DFT results

1. K2ScRuO6 (Fm-3m): PET-OMAD-S (machine-learned potential) volume 12 Å³/atom
2. SrCu3Si2 (P6/mmm, #191): PBEsol volume 16 Å³/atom
3. BaSbAsO6 (P312, #149): PBEsol volume 15 Å³/atom
4. Ir5Au (P4/mmm, #123): SG4 volume 15 Å³/atom